DFT results

L12 PdCu3 (Pm-3m), (221) surface by DFT (r2SCAN) -> work function 4.61 eV
LaNi₄Pt(131) surface (Cmmm, No. 65) by DFT (r2SCAN) -> work function 3.92 eV
Cu₂InMg₆(111) surface (Immm, No. 71) by DFT (r2SCAN) -> work function 3.90 eV
CaPtCu (Imma), (013) surface by r2SCAN+rVV10 -> work function 3.42 eV
Ti2MoIr (Fm-3m), (210) surface by DFT-LDA -> work function 4.25 eV
Cu13Si2 (P-1), (2-10) surface by DFT (r2SCAN) -> work function 4.90 eV
Nb₅W₄(107) surface (I4/mmm, No. 139) by DFT (r2SCAN) -> work function 4.42 eV
NiAs-type NbS(202̄1) surface by DFT (r2SCAN) -> work function 3.89 eV
Ru4ZnP2 (Pnma), (301) surface by RPBE -> work function 4.44 eV
CuSn₂Zr(102) surface (P4/nmm, No. 129) by DFT (r2SCAN) -> work function 4.51 eV
Sb₂ScZr₃(110) surface (P4mm, No. 99) by DFT (r2SCAN) -> work function 3.55 eV
Ho2PSe (Pmmn), (001) surface by DFT (r2SCAN) -> work function 2.72 eV
Ti6Ga2O (P-3m1), (20-21) surface by DFT (r2SCAN) -> work function 3.97 eV
C₄Ta₂V₃(312̄) surface (C2/m, No. 12) by DFT (r2SCAN) -> work function 3.95 eV
AgSe₃Sn₂(111̄) surface (C2/m, No. 12) by r2SCAN+rVV10 -> work function 4.73 eV
Zr2Ni7 (C2/m), (130) surface, no spin by DFT (r2SCAN) -> work function 4.27 eV
AgCaLi₂(112) surface (Pnna, No. 52) by DFT (r2SCAN) -> work function 3.01 eV
AsNb(112̄1) surface (P6̄m2, No. 187) by DFT (r2SCAN) -> work function 4.03 eV
TbPd2Sn (Fm-3m), (111) surface by DFT (r2SCAN) -> work function 4.47 eV
ReB2-type MnB2 (P63/mmc), (11-22) surface by DFT (r2SCAN) -> work function 3.63 eV; vs measured: MnB2 (P6/mmm): work function 4.13 eV (298 K)
BCo₂GdNi₂(021) surface (Cmmm, No. 65) by DFT (r2SCAN) -> work function 3.65 eV
FeB-type CuLa(211) surface by DFT (r2SCAN) -> work function 2.95 eV
LiMg₃Rh₂(111) surface (Fd3̄m, No. 227) by DFT (r2SCAN) -> work function 3.11 eV
Al₇Mg₂(100) surface (C2/m, No. 12) by DFT (r2SCAN) -> work function 3.88 eV
TaVC (P21/m), (201) surface by DFT (r2SCAN) -> work function 4.55 eV
Pt5ZnP (P4/mmm), (111) surface by DFT (r2SCAN) -> work function 5.25 eV
MnNi₄(231) surface (I4/m, No. 87) by DFT (r2SCAN) -> work function 4.36 eV
B₄ScV(101̄3) surface (P6/mmm, No. 191) by DFT (r2SCAN) -> work function 3.97 eV
NTiZr(101) surface (Pmmn, No. 59) by DFT (r2SCAN) -> work function 2.89 eV
AlFe₃Sc₂(112̄2) surface (P6₃/mmc, No. 194) by DFT (r2SCAN) -> work function 3.73 eV
Mn₃SiTi₂(213̄0) surface (P6₃/mmc, No. 194) by DFT (r2SCAN) -> work function 3.77 eV
Sc₃SiTe₂(101̄) surface (C2/m, No. 12) by DFT (r2SCAN) -> work function 3.66 eV